r2SCAN ΔSCF run on amorphous InGaZnO4 of low density (5.24 g/cm³), O atom (neighbours Ga at 1.94 Å (which has 3 O), Zn at 1.95 Å (4 O), In at 2.04 Å (5 O); 2.61 Å from the defect) at an O vacancy with one H 2.1 Å away (charge -1; as H on metal; the missing O was bonded to 2 Ga and 1 Zn; the metals nearest to the vacant site are Ga at 1.4 Å, Ga at 1.4 Å, Zn at 1.9 Å, Ga at 3.8 Å and In at 3.8 Å) (remark: not checked against measurements; a learned potential made the glass; metals trap two of the electrons, and in HSE06 such forms are almost never as stable as charge +1; without the cell's charged background, about 0.2 eV higher per unit of positive charge) finished: O 1s BE shift vs. mean O BE of the defect-free film = -0.46 eV
r2SCAN ΔSCF on r2SCAN+rVV10 geometries run on hydroxyl-terminated hexagonal La2O3(0001) with a surface OH density of 10.0 nm⁻², surface O atom (bonded to H and 2 La, and to Zn of the adsorbate; level with the adsorbate-free surface's top heavy atom; one of 3 alike) beside the adsorbed product of the step O-H* + ZnEt2 → O-ZnEt* + C2H6, coverage 0.83 per nm² (remark: its lab check passed, but had no case like this; one of several forms of this termination; the surface is metastable, as it has a lower form; the substrate's O line converged slowly; the product may have lower forms; a little less sure, as it converged slowly) finished: oxygen 1s core-electron binding energy shift (ΔCEBE) from the same level in the substrate = 2.86 eV, O 1s final-state shift vs. the substrate line = 1.37 eV
r2SCAN ΔSCF on HSE06 geometries run on model structure 2 for the SiO2-on-Si(111) system, O atom (bonded to 1 Si at 1.55 Å; 0.0 Å from the defect's centre; 0.8 Å into the amorphous SiO2 from the interface) at an O dangling bond (backed by one Si) (charge -1; 0.8 Å into the amorphous SiO2 from the interface) in a stack (remark: atoms' shifts narrowly missed their lab check; one small model of the interface) finished: E_B(O 1s, with defect) − E_B(O 1s, same atom without defect) = -4.30 eV
PBEsol ΔSCF on r2SCAN+rVV10 geometries run on pristine InP (110) facet, O atom (in O3Ru; bonded to Ru, and to P of the surface) of reacted RuO4 (split into O3Ru (on In and P) and O (on In and P)), coverage 0.68 per nm² (remark: not checked against measurements; other products may be lower) finished: ΔBE(O 1s) vs. O bonded to Ru in RuO4(g) = -3.20 eV
LAK ΔSCF on r2SCAN geometries run on amorphous In-Ga-Zn oxide (In:Ga:Zn = 4:1:1), O atom (neighbours Zn at 1.97 Å (which has 4 O), In at 2.10 Å (5 O), In at 2.10 Å (5 O), In at 2.38 Å (4 O); 2.32 Å from the defect) at an O vacancy holding two H (charge 0; as two H on metals; the missing O was bonded to 3 In; nearest metals In at 2.1 Å, In at 2.2 Å, In at 2.2 Å, In at 3.0 Å and In at 3.4 Å) (remark: not checked against measurements; a learned potential made the glass) finished: O 1s BE shift vs. mean O BE of the defect-free film = 0.27 eV
r2SCAN ΔSCF run on C in Fd-3m, Be on C's site next to O on C's site, charge -2, atom: O with 2 C at 1.43 Å and 1 Be at 1.59 Å, part of the defect (remark: such values missed their lab check; one k-point can split like atoms by about 0.3 eV) finished: O 1s core-level binding energy shift relative to interstitial O in charge state 0 = -0.74 eV, initial-state O 1s binding-energy shift with respect to the O interstitial with charge 0 = 0.02 eV, core-hole screening contribution to the O 1s binding-energy shift with respect to the oxygen interstitial with charge 0 = -0.76 eV
HSE06 ΔSCF run on Al2O3 on (0001)-oriented Al0.25Ga0.75N, O atom (bonded to 2 Al at 1.82 to 1.83 Å and 1 Ga at 1.95 Å; 2.5 Å from the defect's centre; 1.0 Å into the amorphous Al2O3 from the interface at the Ga face (0001) of Al0.25Ga0.75N) at an O vacancy (charge +1; spin moment 1 μB; 3.0 Å into the amorphous Al2O3 from the interface at the Ga face (0001) of Al0.25Ga0.75N) in a stack (remark: atoms' shifts narrowly missed their lab check; one small model of the interface; the glass has partly ordered; the mean of any spin-split line) finished: O 1s chemical shift from the average binding energy in the bulk-like region of the amorphous Al2O3 in the absence of the defect = -0.12 eV
HSE06 ΔSCF on r2SCAN geometries run on amorphous InGaO_x (In/Ga = 1/5), O atom (neighbours Ga at 1.80 Å (which has 4 O), Ga at 1.93 Å (5 O), Ga at 1.93 Å (4 O); 3.21 Å from the defect) at interstitial H (charge -1; as H on metal; nearest metals Ga at 1.5 Å, Ga at 2.3 Å, Ga at 2.9 Å, Ga at 3.3 Å and In at 3.4 Å) (remark: not checked against measurements; a learned potential made the glass; usually not the lowest form at this charge; without the cell's charged background, about 0.2 eV higher per unit of positive charge) finished: O 1s BE shift vs. mean O BE of the defect-free film = 0.26 eV
r2SCAN ΔSCF on HSE06 geometries run on GeO2 on Ge(001), O atom (bonded to 2 Ge at 1.76 Å with an angle of 136°; 3.5 Å from the defect's centre; 0.9 Å into the amorphous GeO2 from the interface) at a Ge dangling bond (backed by three Ge) (charge 0; spin moment 1 μB; 1.5 Å into the Ge from the interface) in a stack (remark: atoms' shifts narrowly missed their lab check; one small model of the interface; the mean of any spin-split line) finished: O 1s chemical shift from the average binding energy in the bulk-like region of the amorphous GeO2 in the absence of the defect = -1.01 eV
PBEsol ΔSCF on r2SCAN+rVV10 geometries run on hydroxylated α-Al2O3(0001) surface with 5.1 terminal and 5.1 bridging OH groups per nm², O atom (bonded to H and C, and to Al of the surface; donating an H bond to O) of intact adsorbed MeOH, coverage 0.73 per nm² (remark: not checked against measurements; a bond of the surface opens) finished: ΔBE(O 1s) vs. O bonded to H and C in MeOH(g) = 0.85 eV
r2SCAN ΔSCF run on In-Ga-Zn oxide (amorphous, 3:1:1 metal atomic ratio), O atom (neighbours Ga at 1.88 Å (which has 4 O), Ga at 2.09 Å (5 O), In at 2.15 Å (5 O)), defect-free, quenched sample 6 (remark: not checked against measurements; a learned potential made the glass) finished: O 1s BE shift vs. mean O BE of the defect-free film = -0.33 eV
HSE06 ΔSCF run on a-HfO2 on a-InGaZnO4, O atom (bonded to 1 Ga at 1.84 Å and 2 In at 2.11 to 2.26 Å; 1.5 Å from the defect's centre; 5.0 Å into the amorphous InGaZnO4 from the interface) at interstitial H (charge +1; 4.0 Å into the amorphous InGaZnO4 from the interface) in a stack (remark: atoms' shifts narrowly missed their lab check; one small model of the interface) finished: O 1s chemical shift from the average binding energy in the bulk-like region of the amorphous InGaZnO4 in the absence of the defect = 0.24 eV
r2SCAN ΔSCF run on In-Ga-Zn oxide (amorphous, 1:2:1 metal atomic ratio), O atom (of a hydroxyl; neighbours Ga at 2.03 Å (which has 5 O), Zn at 2.04 Å (4 O), In at 2.16 Å (6 O); H at 0.994 Å; 0.99 Å from the defect) at interstitial H (charge +1; as a hydroxyl; nearest metals Zn at 2.4 Å, Ga at 2.5 Å, In at 2.7 Å, Zn at 2.8 Å and Zn at 2.9 Å) (remark: a learned potential made the glass; without the cell's charged background, about 0.2 eV higher per unit of positive charge) finished: O 1s BE shift vs. mean O BE of the defect-free film = 1.75 eV
r2SCAN ΔSCF on HSE06 geometries run on Si4O5N2 on Si(001), O atom (bonded to 2 Si at 1.62 to 1.64 Å with an angle of 167°; 5.4 Å from the defect's centre; 0.5 Å into the amorphous Si4O5N2 from the interface) at an N vacancy (charge 0; spin moment 1 μB; 1.6 Å into the amorphous Si4O5N2 from the interface) in a stack (remark: atoms' shifts narrowly missed their lab check; one small model of the interface; the mean of any spin-split line; the carrier is trapped on other atoms nearby) finished: E_B(O 1s, with defect) − E_B(O 1s, same atom without defect) = -0.05 eV
HSE06 ΔSCF on r2SCAN geometries run on monoclinic ZrO2, F_O-Hf_Zr complex, charge +1, on the O site with 3 Zr at 2.05 to 2.16 Å, atom: O with 1 Hf at 2.07 Å and 3 Zr at 2.16 to 2.29 Å, 2.1 Å from the defect (remark: such values missed their lab check) finished: O 1s binding energy shift with respect to the corresponding site in the pristine bulk = 0.38 eV, O 1s binding energy minus its site-averaged value in the defect-free lattice = 0.63 eV
HSE06 ΔSCF on HSE06+D3(BJ) geometries run on amorphous HfO2 on single-layer WSe2, O atom (bonded to 1 H at 0.96 Å and 2 Hf at 2.07 to 2.19 Å; 2.6 Å from the defect's centre; 1.6 Å into the amorphous HfO2 from the interface) at interstitial H (charge -1; 1.2 Å into the amorphous HfO2 from the interface) in a stack (remark: atoms' shifts narrowly missed their lab check; one small model of the interface) finished: E_B(O 1s, with defect) − E_B(O 1s, same atom without defect) = -0.56 eV
HSE06 ΔSCF on r2SCAN geometries run on ordered Hf0.5Zr0.5O2 in Pc, monoclinic, La_Zr-Y_Zr complex, polar orthorhombic phase, Hf and Zr in alternate (001) planes, charge 0, atom: O with 1 O at 1.50 Å, 1 Hf at 2.13 Å, 1 Y at 2.16 Å and 1 La at 2.96 Å, 2.2 Å from the defect (remark: such values missed their lab check) finished: O 1s binding energy shift with respect to the corresponding site in the pristine bulk = 2.97 eV, O 1s binding energy minus its site-averaged value in the defect-free lattice = 2.73 eV
LAK ΔSCF on r2SCAN geometries run on amorphous InZnO_x (In/Zn = 5/1), O atom (neighbours In at 2.10 Å (which has 5 O), In at 2.12 Å (5 O), In at 2.30 Å (6 O), In at 2.31 Å (5 O); 2.43 Å from the defect) at an O vacancy (charge 0; the missing O was bonded to 4 In; nearest metals In at 1.9 Å, In at 2.3 Å, In at 2.5 Å, In at 2.7 Å and Zn at 3.1 Å) (remark: not checked against measurements; a learned potential made the glass; it may ionize in a larger cell) finished: O 1s BE shift vs. mean O BE of the defect-free film = 0.03 eV
PBEsol ΔSCF on HSE06 geometries run on a-HfO2 on a-InGaZn4O7, O atom (bonded to 3 Zn at 1.97 to 2.00 Å and 1 In at 2.27 Å; 4.6 Å from the defect's centre; 3.3 Å into the amorphous InGaZn4O7 from the interface) at an O vacancy with added N (charge +1; 0.2 Å into the amorphous HfO2 from the interface) in a stack (remark: atoms' shifts narrowly missed their lab check; one small model of the interface) finished: E_B(O 1s, with defect) − E_B(O 1s, same atom without defect) = 0.08 eV, initial-state term of ΔE_B(O 1s) relative to the same atom in the defect-free model = 0.09 eV, core-hole screening contribution to the O 1s shift with respect to the same atom in the absence of the defect = -0.01 eV
HSE06 ΔSCF on r2SCAN geometries run on amorphous In-Ga-Zn oxide (In:Ga:Zn = 1:1:2), O atom (neighbours Ga at 1.86 Å (which has 4 O), Zn at 1.94 Å (4 O), Zn at 2.01 Å (4 O), In at 2.32 Å (6 O)), defect-free, quenched sample 7 (remark: not checked against measurements; a learned potential made the glass) finished: O 1s BE shift vs. mean O BE of the defect-free film = 0.38 eV
HSE06 ΔSCF on r2SCAN geometries run on HfSiO4 in I41/amd, tetragonal, Y_Hf-Vac_O complex, charge -1, atom: O with 1 Si at 1.61 Å, 1 Hf at 2.18 Å and 1 Y at 2.24 Å, 2.2 Å from the defect (remark: such values missed their lab check) finished: O 1s core-level shift relative to the perfect crystal = -0.67 eV
PBEsol ΔSCF on HSE06 geometries run on HfO2 on Si(001), O atom (bonded to 2 Hf at 1.94 to 1.97 Å with an angle of 136°; 2.4 Å from the defect's centre; 7.0 Å into the amorphous HfO2 from the interface) at an O vacancy (charge 0; 5.3 Å into the amorphous HfO2 from the interface) in a stack (remark: atoms' shifts narrowly missed their lab check; one small model of the interface) finished: O 1s chemical shift from the average binding energy in the bulk-like region of the amorphous HfO2 in the absence of the defect = -0.77 eV, O 1s binding energy shift due to initial-state effects, relative to the line averaged over the interior of the amorphous HfO2 before the defect is introduced = -0.55 eV, core-hole screening part of the oxygen 1s XPS peak shift from the mean position inside the defect-free amorphous HfO2 layer = -0.22 eV
HSE06 ΔSCF on r2SCAN geometries run on amorphous GaZnO_x (Ga/Zn = 1/1), O atom (of a hydroxyl; neighbours Zn at 1.91 Å (which has 4 O), Zn at 1.99 Å (4 O), Ga at 2.35 Å (5 O); H at 0.993 Å; 0.99 Å from the defect) at interstitial H (charge +1; as a hydroxyl; nearest metals Zn at 2.2 Å, Zn at 2.5 Å, Ga at 2.7 Å, Zn at 2.7 Å and Ga at 2.8 Å) (remark: a learned potential made the glass; includes a lasting rearrangement of the glass; without the cell's charged background, about 0.2 eV higher per unit of positive charge) finished: O 1s BE shift vs. mean O BE of the defect-free film = 1.05 eV
r2SCAN ΔSCF on HSE06 geometries run on HfO2/SiO2 gate stack on Si(001), O atom (bonded to 2 Si at 1.60 to 1.63 Å with an angle of 136°; 4.9 Å from the defect's centre; 1.7 Å into the amorphous SiO2 from the SiO2/HfO2 interface nearest the channel's upper face) at an O vacancy (charge 0; 0.1 Å into the amorphous HfO2 from the SiO2/HfO2 interface nearest the channel's upper face) in a stack (remark: atoms' shifts narrowly missed their lab check; one small model of the interface; includes a wider rearrangement of the stack; atoms move off their sites) finished: ΔE_B(O 1s) relative to the average inside the defect-free amorphous SiO2 on the upper channel surface = -0.11 eV
HSE06 ΔSCF on r2SCAN geometries run on monoclinic HfO2 in P21/c, S on O's site next to Sc on Hf's site, charge +3, on the O site with 3 Hf at 2.04 to 2.14 Å, atom: O with 1 S at 1.64 Å, 2 Hf at 2.15 to 2.32 Å and 1 Sc at 2.39 Å, 1.6 Å from the defect (remark: such values missed their lab check) finished: O 1s binding energy shift with respect to the corresponding site in the pristine bulk = 2.58 eV, O 1s binding energy minus its site-averaged value in the defect-free lattice = 2.32 eV
HSE06 ΔSCF on r2SCAN geometries run on In-Ga-Zn oxide (amorphous, 5:1:3 metal atomic ratio), O atom (neighbours Zn at 1.92 Å (which has 5 O), In at 2.12 Å (5 O), Zn at 2.13 Å (4 O), In at 2.17 Å (6 O); 2.51 Å from the defect) at interstitial H (charge -1; as H on metal; nearest metals Zn at 1.7 Å, In at 1.9 Å, In at 2.7 Å, In at 3.3 Å and Ga at 3.3 Å) (remark: not checked against measurements; a learned potential made the glass; usually not the lowest form at this charge; without the cell's charged background, about 0.2 eV higher per unit of positive charge) finished: O 1s BE shift vs. mean O BE of the defect-free film = -0.70 eV
r2SCAN ΔSCF on HSE06 geometries run on amorphous Hf0.5Zr0.5O2 on amorphous SiO2, O atom (bonded to 3 Zr at 2.02 to 2.20 Å; 2.1 Å from the defect's centre; 5.1 Å into the amorphous Hf0.5Zr0.5O2 from the interface) at an O vacancy (charge +2; 5.6 Å into the amorphous Hf0.5Zr0.5O2 from the interface) in a stack (remark: atoms' shifts narrowly missed their lab check; one small model of the interface; includes a wider rearrangement of the stack) finished: E_B(O 1s, with defect) − E_B(O 1s, same atom without defect) = 0.39 eV
r2SCAN ΔSCF on r2SCAN+rVV10 geometries run on hydroxylated anatase TiO2(001), with 4.7 terminal OH per nm², O atom (in CHO2; bonded to C, and to Ti of the surface; one of 2 alike) of the adsorbed product of the step OH* + HCOOH → O2CH* + H2O, coverage 0.78 per nm² (remark: not checked against measurements; the real surface's full reconstruction is left out; the product may have lower forms) finished: ΔBE(O 1s) vs. O bonded to C in HCOOH(g) = -0.78 eV, initial-state component of the O 1s binding energy shift with respect to O bound to C in gaseous HCOOH = 1.45 eV, core-hole screening part of the O 1s CLS relative to O bonded to C in an isolated HCOOH molecule = -2.23 eV
HSE06 ΔSCF on r2SCAN+rVV10 geometries run on α-cristobalite SiO2(101) with 4.9 single silanols per nm², O atom (in C4H10GaO3; bonded to O and Ga; accepting an H bond from O) of the adsorbed product of the step O-GaEt2* + O3 → O-GaEt(OOOEt)* (earlier: GaEt3 binds at O-H and loses Et as C2H6), coverage 0.61 per nm² (remark: not checked against measurements; the product may have lower forms) finished: O 1s core-electron binding energy shift (ΔCEBE) relative to O bound to O in an isolated O3 molecule = -3.99 eV
r2SCAN ΔSCF run on alpha-quartz GeO2 in P3121, vacancy of Ge next to interstitial H, charge -3, atom: O with 1 H at 1.06 Å and 1 Ge at 1.72 Å, 1.1 Å from the defect (remark: such values missed their lab check; an unsure alignment) finished: O 1s core-level shift relative to the perfect crystal = -2.35 eV, initial-state contribution to the O 1s core-level shift relative to the perfect crystal = -2.59 eV
HSE06 ΔSCF on r2SCAN geometries run on β-Ga2O3, In_Ga-Sn_Ga complex, charge +1, on the Ga site with 6 O at 1.94 to 2.07 Å, atom: O with 2 Ga at 1.89 to 2.12 Å, 1 Sn at 2.10 Å and 1 In at 2.19 Å, 2.1 Å from the defect (remark: such values missed their lab check) finished: O 1s binding energy shift with respect to the corresponding site in the pristine bulk = 0.65 eV, O 1s binding energy minus its site-averaged value in the defect-free lattice = 0.75 eV
HSE06 ΔSCF on r2SCAN geometries run on amorphous InGaO_x (In/Ga = 3/1), O atom (neighbours Ga at 1.98 Å (which has 4 O), Ga at 2.08 Å (5 O), In at 2.24 Å (5 O), In at 2.29 Å (5 O); 2.19 Å from the defect) at an O vacancy (charge +2; the missing O was bonded to 2 In and 1 Ga; nearest metals In at 2.3 Å, Ga at 2.3 Å, In at 2.4 Å, Ga at 3.2 Å and In at 3.4 Å) (remark: not checked against measurements; a learned potential made the glass; includes a lasting rearrangement of the glass; without the cell's charged background, about 0.2 eV higher per unit of positive charge) finished: O 1s BE shift vs. mean O BE of the defect-free film = 0.61 eV